Computed values

Compound & System & Theory & Remark & Electron-impact ionisation rate coefficient for Maxwellian electrons at kT = 2 eV [m³/s] & Electron-impact ionisation rate coefficient for Maxwellian electrons at kT = 3 eV [m³/s] & Electron-impact ionisation rate coefficient for Maxwellian electrons at kT = 5 eV [m³/s] & Electron-impact ionisation rate coefficient for Maxwellian electrons at kT = 10 eV [m³/s] \\
\hline
gaseous AlH(nBu) & name: butylhydridoaluminium & binary-encounter-Bethe (BEB) theory on Hartree-Fock orbitals with an ωB97M-V threshold & not checked against measurements & 1e-15 & 5.3e-15 & 2.6e-14 & 1.1e-13 \\
gaseous MgMe & name: methylmagnesium & binary-encounter-Bethe (BEB) theory on Hartree-Fock orbitals with an ωB97M-V threshold & not checked against measurements & 1.4e-15 & 6e-15 & 2.3e-14 & 7.6e-14 \\
gaseous Mo(C4H6) & name: (butadiene)molybdenum & binary-encounter-Bethe (BEB) theory on Hartree-Fock orbitals with an ωB97M-V threshold & not checked against measurements; Hartree-Fock's electronic state may differ from DFT's; a ground state's spin is unsure & 1.8e-15 & 8.7e-15 & 3.8e-14 & 1.5e-13 \\
gaseous SnMeCl3 & name: trichloro(methyl)tin & binary-encounter-Bethe (BEB) theory on Hartree-Fock orbitals with an ωB97M-V threshold & not checked against measurements & 2e-16 & 2.2e-15 & 1.7e-14 & 1e-13 \\
gaseous AlBr & name: aluminium monobromide & binary-encounter-Bethe (BEB) theory on Hartree-Fock orbitals with an ωB97M-V threshold & not checked against measurements & 4.8e-16 & 3.3e-15 & 1.8e-14 & 7.3e-14 \\
gaseous Hf(NH3) & name: amminehafnium & binary-encounter-Bethe (BEB) theory on Hartree-Fock orbitals with an ωB97M-V threshold & not checked against measurements; Hartree-Fock's electronic state may differ from DFT's & 6.7e-15 & 2.2e-14 & 6.5e-14 & 1.7e-13 \\
gaseous NFBr & name: bromofluoronitrogen & binary-encounter-Bethe (BEB) theory on Hartree-Fock orbitals with an ωB97M-V threshold & not checked against measurements & 9.5e-17 & 9.1e-16 & 6.6e-15 & 3.7e-14 \\
gaseous In(C5Me5)Me2 & name: dimethyl(pentamethylcyclopentadienyl)indium & binary-encounter-Bethe (BEB) theory on Hartree-Fock orbitals with an ωB97M-V threshold & not checked against measurements & 2.1e-15 & 1.1e-14 & 5.5e-14 & 2.5e-13 \\